Simulation summary

Calculations on AlB₂N₃ in P6̄m2 with LDA yield a calculated direct band gap of 2.710 eV. With MACE-MPA-0 (machine-learned potential), we obtain for BaSrTi2O6 in Amm2 a mean atomic volume of 12.9 Å³/atom.